Computed values

We ran AM05 on 2H-strontium nickelate (biaxially strained by +0.8% in the (11-20) plane) (remark: doubtful) and found that its electron band mass is 1.25 m_e.